Relaxed structures from a DFT study of the reaction Ru(EtCp)2* → Ru(EtCp)* + (EtCp)* on Ru(10-15) precovered with 5.9 NH per nm²

They can include metastable forms and reference structures, such as a clean host or a free molecule. Learned potentials proposed many of the starting structures, and made any amorphous part.

A slab (H10N10Ru100), relaxed in rev-vdW-DF2 with the first 50 atoms held:
120
Lattice="14.2115 0 0 -6.4626 11.9131 0 0 0 25" pbc="T T F"
Ru 7.378 0.919 6
Ru 6.086 3.301 6
Ru 4.793 5.684 6
Ru 3.501 8.067 6
Ru 2.208 10.449 6
Ru 0.273 0.148 6.134
Ru -1.02 2.53 6.134
Ru -2.312 4.913 6.134
Ru -3.605 7.296 6.134
Ru -4.897 9.678 6.134
Ru 4.793 1.058 6.803
Ru 3.501 3.441 6.803
Ru 2.208 5.824 6.803
Ru 0.916 8.206 6.803
Ru -0.377 10.589 6.803
Ru 11.899 0.287 6.937
Ru 10.607 2.67 6.937
Ru 9.314 5.053 6.937
Ru 8.022 7.435 6.937
Ru 6.729 9.818 6.937
Ru 2.208 1.198 7.607
Ru 0.916 3.581 7.607
Ru -0.377 5.963 7.607
Ru -1.669 8.346 7.607
Ru -2.962 10.729 7.607
Ru 9.314 0.427 7.741
Ru 8.022 2.81 7.741
Ru 6.729 5.192 7.741
Ru 5.437 7.575 7.741
Ru 4.144 9.957 7.741
Ru -0.377 1.338 8.411
Ru -1.669 3.72 8.411
Ru -2.962 6.103 8.411
Ru -4.254 8.485 8.411
Ru -5.547 10.868 8.411
Ru 6.729 0.567 8.544
Ru 5.437 2.949 8.544
Ru 4.144 5.332 8.544
Ru 2.852 7.714 8.544
Ru 1.559 10.097 8.544
Ru 11.25 1.477 9.214
Ru 9.957 3.86 9.214
Ru 8.665 6.242 9.214
Ru 7.372 8.625 9.214
Ru 6.08 11.008 9.214
Ru 4.144 0.706 9.348
Ru 2.852 3.089 9.348
Ru 1.559 5.471 9.348
Ru 0.267 7.854 9.348
Ru -1.026 10.237 9.348
Ru 8.654 1.618 9.988
Ru 7.397 4.003 10.03
Ru 6.079 6.397 10
Ru 4.793 8.765 10.005
Ru 3.506 11.153 10.017
Ru 1.57 0.838 10.132
Ru 0.269 3.238 10.124
Ru -1.025 5.606 10.137
Ru -2.309 7.995 10.123
Ru -3.607 10.383 10.136
Ru 6.081 1.752 10.793
Ru 4.776 4.132 10.784
Ru 3.502 6.528 10.788
Ru 2.207 8.897 10.79
Ru 0.905 11.295 10.788
Ru 13.167 0.976 10.932
Ru 11.9 3.368 10.934
Ru 10.572 5.725 10.945
Ru 9.294 8.133 10.922
Ru 8.025 10.519 10.941
Ru 3.455 1.895 11.623
Ru 2.166 4.231 11.612
Ru 0.871 6.644 11.591
Ru -0.443 9.027 11.617
Ru -1.7 11.397 11.62
Ru 9.298 3.55 11.784
Ru 8.003 5.886 11.794
Ru 10.629 1.116 11.862
Ru 6.746 8.26 11.854
Ru 5.435 10.687 11.862
Ru 0.975 2.071 12.386
Ru -0.284 4.464 12.37
Ru -1.596 6.854 12.367
Ru -2.907 9.203 12.391
Ru -4.14 11.628 12.367
Ru 6.606 3.622 12.485
Ru 5.362 5.904 12.475
Ru 2.698 10.759 12.486
Ru 7.846 1.179 12.595
Ru 3.991 8.329 12.655
Ru 5.416 1.411 13.231
N 9.462 2.129 13.19
Ru 4.149 3.799 13.232
Ru 11.303 4.607 13.2
N 5.635 9.221 13.222
Ru 0.264 10.93 13.234
Ru 12.639 2.18 13.268
Ru 2.842 6.158 13.253
Ru 9.984 6.975 13.26
N 7.889 7.306 13.343
Ru 1.546 8.543 13.262
Ru 8.75 9.307 13.255
Ru 7.426 11.788 13.265
N 11.768 0.223 13.372
N -5.118 11.082 14.028
N -1.247 3.954 14.058
N -2.542 6.342 14.064
N 0.136 1.61 14.168
H 9.739 2.281 14.166
H 7.418 7.058 14.222
N -3.773 8.726 14.156
H 5.955 9.392 14.185
H 4.835 11.881 14.251
N 3.047 7.81 14.398
H -4.702 11.299 14.941
H -0.846 4.151 14.982
H -2.186 6.577 14.998
H 0.49 1.804 15.112
H -3.421 8.904 15.104
H 3.347 7.971 15.364
